First-principles data

bare a-HfO₂, surface Hf atom (bonded to 5 O, and to S of the adsorbate; 1.7 Å below the adsorbate-free surface's top heavy atom) beside reacted EtSH (split into C2H5S (on Hf) and H (on O)), surface coverage 0.84 nm⁻² / r²SCAN ΔSCF on r²SCAN+rVV10 geometries (remark: its lab check passed, but had no case like this; one small patch, and a learned potential made the glass; its calibration, in a metal, may not carry over; other products may be lower; less sure for a transition metal in a compound) / binding energy Eb of the hafnium 4f7/2 level with respect to the vacuum level of the surface without adsorbates (calibrated to one measured line) 21.58 eV